{"formula": "Cu2CdO4", "sg": "#88", "xc": "r2SCAN + SOC", "remark": "The undoped crystal's own electrons and holes change the coefficient by 10 μV/K or more up to 10¹⁹ per cm³ at 600 K and up to 10²⁰ at 900 K, and the second set's often at heavier doping and lower temperature too. Those values, of which some even have their sign reversed, hang on the gap, and on giving electrons and holes the same relaxation time. r2SCAN usually makes a gap too narrow. HSE06 gives these bands a gap of 1.76 eV", "300 K thermoelectric power (TEP) without doping [μV/K]": -319, "600 K thermoelectric power (TEP) without doping [μV/K]": -265, "900 K thermoelectric power (TEP) without doping [μV/K]": -240}
{"formula": "WGe2", "sg": "Pnma", "xc": "HSE06 + SOC", "300 K thermoelectric power (TEP) without doping [μV/K]": 4, "600 K thermoelectric power (TEP) without doping [μV/K]": 8, "900 K thermoelectric power (TEP) without doping [μV/K]": 6}
{"formula": "Li3PrSb2", "sg": "#164", "xc": "r2SCAN + SOC", "remark": "The undoped crystal's own electrons and holes change the coefficient by 10 μV/K or more up to 10¹⁹ per cm³ at 300 K, up to 10²⁰ at 600 K and up to 10²⁰ at 900 K, and the second set's often at heavier doping and lower temperature too. Those values, of which some even have their sign reversed, hang on the overlap, and on giving electrons and holes the same relaxation time. r2SCAN can close a real gap. In the DFT code and without spin-orbit coupling, HSE06 gives these bands a gap of 0.07 eV", "thermoelectric power of the undoped crystal parallel to the a axis at room temperature [μV/K]": -87, "thermoelectric power of the undoped crystal parallel to the a axis at 600 K [μV/K]": -87, "thermoelectric power of the undoped crystal parallel to the a axis at 900 K [μV/K]": -79, "c-axis Seebeck coefficient αc (undoped, T = 300 K) [μV/K]": 16, "c-axis Seebeck coefficient αc (undoped, T = 600 K) [μV/K]": 34, "c-axis Seebeck coefficient αc (undoped, T = 900 K) [μV/K]": 50}
{"formula": "HfZr3S8", "sg": "#166", "xc": "HSE06 + SOC", "thermoelectric power of the undoped crystal parallel to the a axis at 900 K [μV/K]": -446, "c-axis Seebeck coefficient αc (undoped, T = 900 K) [μV/K]": 275}
{"formula": "In5SnSb3Te", "sg": "#1", "xc": "r2SCAN + SOC", "remark": "The undoped crystal's own electrons and holes change the coefficient by 10 μV/K or more up to 10¹⁹ per cm³ at 300 K, up to 10¹⁹ at 600 K and up to 10²⁰ at 900 K, and the second set's often at heavier doping and lower temperature too. Those values, of which some even have their sign reversed, hang on the gap, and on giving electrons and holes the same relaxation time. r2SCAN usually makes a gap too narrow. HSE06 gives these bands a gap of 0.12 eV", "300 K thermoelectric power (TEP) without doping [μV/K]": -75, "600 K thermoelectric power (TEP) without doping [μV/K]": -62, "900 K thermoelectric power (TEP) without doping [μV/K]": -73}
{"formula": "Ca2PtSnO6", "sg": "#14", "xc": "r2SCAN + SOC", "intrinsic thermopower along the most conductive direction at 900 K [μV/K]": -495, "intrinsic Seebeck coefficient along the second most conductive axis at 900 K [μV/K]": -456, "undoped Seebeck coefficient along the third-best conducting direction at 900 K [μV/K]": -378}
{"formula": "AgZn2GaO4", "sg": "I-42m", "xc": "r2SCAN + SOC", "remark": "The undoped crystal's own electrons and holes change the coefficient by 10 μV/K or more up to 10¹⁹ per cm³ at 600 K and up to 10²⁰ at 900 K, and the second set's often at heavier doping and lower temperature too. Those values, of which some even have their sign reversed, hang on the gap, and on giving electrons and holes the same relaxation time. r2SCAN usually makes a gap too narrow. HSE06 gives these bands a gap of 1.60 eV", "thermoelectric power of the undoped crystal parallel to the a axis at room temperature [μV/K]": -575, "thermoelectric power of the undoped crystal parallel to the a axis at 600 K [μV/K]": -277, "thermoelectric power of the undoped crystal parallel to the a axis at 900 K [μV/K]": -191, "c-axis Seebeck coefficient αc (undoped, T = 300 K) [μV/K]": -665, "c-axis Seebeck coefficient αc (undoped, T = 600 K) [μV/K]": -323, "c-axis Seebeck coefficient αc (undoped, T = 900 K) [μV/K]": -224}
{"formula": "BeSnSb2", "sg": "I-42d", "xc": "HSE06 + SOC", "300 K thermoelectric power (TEP) without doping [μV/K]": 20, "600 K thermoelectric power (TEP) without doping [μV/K]": 11, "900 K thermoelectric power (TEP) without doping [μV/K]": 12}
{"formula": "Cu2SnS3", "sg": "#36", "xc": "r2SCAN + SOC", "remark": "The undoped crystal's own electrons and holes change the coefficient by 10 μV/K or more up to 10¹⁹ per cm³ at 300 K, up to 10²⁰ at 600 K and up to 10²⁰ at 900 K, and the second set's often at heavier doping and lower temperature too. Those values, of which some even have their sign reversed, hang on the gap, and on giving electrons and holes the same relaxation time. r2SCAN usually makes a gap too narrow. HSE06 gives these bands a gap of 0.70 eV", "300 K thermoelectric power (TEP) without doping [μV/K]": -86, "600 K thermoelectric power (TEP) without doping [μV/K]": -69, "900 K thermoelectric power (TEP) without doping [μV/K]": -63}
{"formula": "SnAs4Se7", "sg": "P-3m1", "xc": "r2SCAN + SOC", "remark": "The undoped crystal's own electrons and holes change the coefficient by 10 μV/K or more up to 10¹⁸ per cm³ at 300 K, up to 10¹⁹ at 600 K and up to 10²⁰ at 900 K, and the second set's often at heavier doping and lower temperature too. Those values, of which some even have their sign reversed, hang on the gap, and on giving electrons and holes the same relaxation time. r2SCAN usually makes a gap too narrow. HSE06 gives these bands a gap of 0.42 eV", "thermoelectric power of the undoped crystal parallel to the a axis at room temperature [μV/K]": -206, "thermoelectric power of the undoped crystal parallel to the a axis at 600 K [μV/K]": -117, "thermoelectric power of the undoped crystal parallel to the a axis at 900 K [μV/K]": -91}
{"formula": "Ti2FePtSb2", "sg": "#122", "xc": "r2SCAN + SOC", "remark": "The undoped crystal's own electrons and holes change the coefficient by 10 μV/K or more up to 10¹⁹ per cm³ at 900 K, and the second set's often at heavier doping and lower temperature too. Those values hang on the gap, and on giving electrons and holes the same relaxation time. HSE06 gives these bands a gap of 1.55 eV", "thermoelectric power of the undoped crystal parallel to the a axis at 600 K [μV/K]": -112, "thermoelectric power of the undoped crystal parallel to the a axis at 900 K [μV/K]": 43, "c-axis Seebeck coefficient αc (undoped, T = 600 K) [μV/K]": -500, "c-axis Seebeck coefficient αc (undoped, T = 900 K) [μV/K]": -242}
{"formula": "SrCaMgAs2", "sg": "#36", "xc": "r2SCAN + SOC", "600 K thermoelectric power (TEP) without doping [μV/K]": -231, "900 K thermoelectric power (TEP) without doping [μV/K]": -222}